Computed values

| Crystal | Symmetry | Method | Density [g/cm³] | Energy above competing phases [meV/atom] | Cohesive energy [eV/atom] |
|---|---|---|---|---|---|
| Cu2Na3Te3 | C2/m | r²SCAN+rVV10 | 5.03 | 48 | 3.02 |